Computed values

GGA-PBEsol predicts that a trirutile Bi2MgO6(100) slab (4.9 Å film) has an electron affinity of 7.0 eV. RPBE gives a Mo2WSi6(010) slab (Immm) (7.8 Å film) a workfunction of 4.4 eV.